formula	symmetry	case	theory	remark	specific surface energy [J m⁻²]
AgCdAlTe3	Cm	(010) surface, 6.6 Å film	PET-OMat-S (machine-learned potential)	-	0.23
(0 1 0)-oriented monoclinic ordered Mg0.5Cd0.5S0.5Se0.5 surface	Pm	14.6 Å film	mBEEF	doubtful: it includes the strain energy of another functional's geometry	0.45